{"formula": "Ti adatom at a close-packed Mo(110) step", "xc": "r²SCAN+rVV10", "remark": "the slab's magnetism may be an artefact", "first-neighbour Mo distance at the step foot [Å]": 2.53, "AIM atomic charge at the step's foot [e]": 0.87, "Hirshfeld spin moment, absolute value, at the step's foot [μB]": 0.63}